DFT results

HISS predicts that an interstitial O2 molecule in amorphous In-Ga-Zn oxide (In:Ga:Zn = 5:1:3) (at a void-edge site hosting molecular O2 (S = 1) at q = 0, one O coordinated to In at 2.59 Å and the other to no metal) (remark: a learned potential made the glass; not checked against measurements, and a related check on crystals missed; one site in one model) has a (0/-2) thermodynamic transition level below the conduction band edge of 0.60 eV, a (0/-1) thermodynamic transition level below the conduction band edge of 0.87 eV and a (-1/-2) thermodynamic transition level below the conduction band edge of 0.32 eV.
r2SCAN predicts that N on O's site in amorphous Ga-Zn oxide (Ga:Zn = 1:1) (at an O site originally bonded to Ga at 1.88 Å, Ga at 1.88 Å, Ga at 1.97 Å) (remark: a learned potential made the glass; not checked against measurements, and a related check on crystals missed; the RPA puts such levels lower in energy; one site in one model) has a (+1/-1) thermodynamic transition level below the conduction band edge of 1.32 eV.
HSE06 (relaxed in HSE06) predicts that substitutional Cl at the O site in a-InGaZnO with In:Ga:Zn = 3:2:1 (where the removed O had bonds to Ga (1.89 Å), Zn (1.94 Å) and In (2.18 and 2.49 Å)) (remark: a learned potential made the glass; not checked against measurements; one site in one model) has a (+1/-1) thermodynamic transition level below the conduction band edge of -1.25 eV.
HSE06 predicts that O_i in amorphous InGaZnO4 with a low mass density of 5.53 g/cm³ (where the defect of charge 0 is a peroxide species, each O coordinated to Zn and In, the first at 2.09 and 2.12 Å, the second at 2.14 and 2.15 Å, respectively) (remark: a learned potential made the glass; not checked against measurements, and a related check on crystals missed; the RPA puts such levels lower in energy; one site in one model) has a (0/-2) thermodynamic transition level below the conduction band edge of 1.43 eV.